Task: estimate the rev-vdW-DF2 result for hexagonal Bi1 Ta1 Te4 [P-6m2] (under uniaxial strain of -0.75% in the [11-20] direction).
Answer: cell volume per atom 29.9 Å^3/atom

Task: estimate the MACE-MPA-0 (machine-learned potential) result for monoclinic Ge1 O6 Si2 [C2/c].
Answer: cell volume per atom 11.3 Å^3/atom